the magnesium fluoride (110)–rhodium(001) interface was studied in r²SCAN+rVV10 with HSE06 band edges, where its electron barrier equals 3.21 eV. Within r2SCAN meta-GGA, Hf$_2$N (P4$_2$/mnm, #136) is found to have a volume of 15.4 Å³/atom.